freestanding (100)-oriented antipolar Pbca HfO2 thin film with a thickness of 6 cation layers, indexing cell 10.0 × 5.2 × 5.0 Å, biaxial strain: -1.5%, adsorbates: none by LDA on r²SCAN+rVV10 geometries (remark: not checked against measurements) → surface energy (mean of both faces, relative to the equally strained crystal) 2.35 J/m2, energy relative to the bulk monoclinic (P21/c) phase without strain 653.9 meV per cation, energy of the equally strained crystal that it was cut from relative to the bulk monoclinic (P21/c) phase without strain 29.8 meV per cation, magnitude of the difference between its faces' vacuum levels 0.35 eV
ruthenium silicide (RuSi) in Pm-3m, (210) slab, outer planes as cut: Si/Ru/Si/Ru at depths of 0.0/0.7/1.3/2.0 Å by rev-vdW-DF2 (remark: not checked against measurements) → surface energy (at mid-range chemical potentials) 2.32 J/m2, surface energy (Si-poor limit) 2.44 J/m2, surface energy (Si-rich limit) 2.20 J/m2
isolated slab with 6 metal-atom layers built from bulk ferroelectric Pca21 ZrO2 in the (001) orientation, P ∥ c, F⁻(ads) on the P+ face and H⁺(ads) on the P− face, 1 of each per 27 Å² cell by LDA on r²SCAN+rVV10 geometries (remark: not checked against measurements) → surface energy (mean of both faces, relative to the crystal and free HF at 0 K) 1.20 J/m2, energy relative to the bulk monoclinic (P21/c) phase and free HF at 0 K 372.8 meV per cation, energy of the crystal that it was cut from relative to the bulk monoclinic (P21/c) phase 40.1 meV per cation
unsupported 5-cation-layer Hf0.5Zr0.5O2 (-111) slab cleaved from the monoclinic P21/c phase, alternating planes of hafnium and zirconium, subjected to a biaxial strain of +1.5%, pristine surfaces by PBEsol on r²SCAN+rVV10 geometries (remark: not checked against measurements) → surface energy (mean of both faces, relative to the equally strained crystal) 1.18 J/m2, energy relative to the bulk monoclinic (P21/c) phase without strain 356.5 meV per cation, energy of the equally strained crystal that it was cut from relative to the bulk monoclinic (P21/c) phase without strain 21.7 meV per cation, magnitude of the difference between its faces' vacuum levels 0.02 eV
free-standing α-Al2O3(11-20) slab (corundum, R-3c) with 6 cation layers, 1 adsorbed H2O per face per 36 Å² surface unit cell, indices based on a 4.8 × 4.8 × 13.0 Å unit cell by r²SCAN+rVV10 (remark: this method missed its lab check) → surface energy (mean of both faces, relative to the crystal and free H2O at 0 K) 1.40 J/m2, energy change from the bare film (per H2O taken up, negative if favorable) -2.509 eV
nickel silicide (NiSi2), (331) slab, fluorite structure, unreconstructed, terrace ending in a whole Si-Ni-Si layer, vicinal to (111), third lowest-energy edge termination in PBEsol at midway chemical potentials, whose least coordinated atom is Si with 4 neighbours, with 1 more Si atom per period than the crystal and its terraces would have by DFT-PBEsol (remark: not checked against measurements) → surface energy (chemical potentials midway between the pure elements' limits) 1.63 J/m2
a free-standing (110) film of 4 cation layers cut from rutile (P42/mnm) TiO2, 2×1 cell, with 5 H2O taken up on each face per 38 Å² cell by one-shot HSE06 on r²SCAN+rVV10 orbitals and geometries (remark: the same calculation in r2SCAN+rVV10 missed its lab check) → surface energy (mean of both faces, relative to the crystal and free H2O at 0 K) -0.72 J/m2, energy change from the bare film (per H2O taken up, negative if favorable) -0.565 eV
Mo5Si3 in I4/mcm, (110) surface, outer planes as cut: Mo2/Si/Mo2/Si2 at depths of 0.0/0.9/1.0/2.1 Å, axes: 9.7 × 9.7 × 4.9 Å by RPBE//rev-vdW-DF2 (remark: not checked against measurements) → surface energy (at mid-range chemical potentials) 2.83 J/m2
rhodium silicide (RhSi) in Pnma, (011) slab, outer planes as cut: Rh2/Si2/Si2/Rh2 at depths of 0.0/0.7/1.8/2.5 Å, axes: 5.6 × 3.1 × 6.4 Å by r²SCAN+rVV10//rev-vdW-DF2 (remark: not checked against measurements) → surface energy 2.72 J/m2
iridium silicide (IrSi) in Pnma, (101) slab, outer planes as cut: Si/Si/Si/Ir2 at depths of 0.0/1.0/1.5/1.7 Å, axes: 5.6 × 3.3 × 6.3 Å by RPBE//rev-vdW-DF2 (remark: not checked against measurements) → surface energy (at mid-range chemical potentials) 2.14 J/m2
Co in P6_3/mmc, (0001) slab, assuming the surface does not reconstruct by LDA on rescaled PBEsol geometries (remark: not checked against measurements) → surface energy 2.77 J/m2 [experiment: Co (phase not stated): mean surface energy = 1.95 J/m² (at melting point)]
intermetallic CuAl in C2/m, (001) slab, outer planes as cut: Cu/Cu/Al/AlCu at depths of 0.0/0.1/1.3/1.4 Å, axes: 12.1 × 4.1 × 6.9 Å by RPBE//rev-vdW-DF2 (remark: not checked against measurements) → surface energy (at mid-range chemical potentials) 1.34 J/m2
Rh in Fm-3m, (3 -1 1) facet, unreconstructed (100) vicinal by RPBE on rescaled PBEsol geometries (remark: not checked against measurements) → surface energy 2.18 J/m2
cobalt silicide (CoSi) in P2_13, (210) slab, outer planes as cut: CoSi/CoSi/CoSi/Si at depths of 0.0/1.4/1.6/1.7 Å by r²SCAN+rVV10//rev-vdW-DF2 (remark: not checked against measurements) → surface energy 3.00 J/m2
a free-standing (110) film of 7 cation layers cut from rock salt (Fm-3m) ZnO, bare by r²SCAN+rVV10 (remark: not checked against measurements; it may have no barrier to the lower form; only metastable) → surface energy (mean of both faces) 2.03 J/m2, energy relative to the bulk wurtzite (P63mc) phase 611.9 meV per cation, energy above the lowest structure found for this film 7 meV per cation, magnitude of the difference between its faces' vacuum levels 0.00 eV
10-cation-layer free-standing (11-20) slab of hexagonal wurtzite GaN (P63mc), 4 H2O(ads) per side per cell, cell area 29 Å² by LDA on r²SCAN+rVV10 geometries (remark: the same calculation in r2SCAN+rVV10 missed its lab check) → surface energy (mean of both faces, relative to the crystal and free H2O at 0 K) -1.95 J/m2, energy change from the bare film (per H2O taken up, negative if favorable) -1.780 eV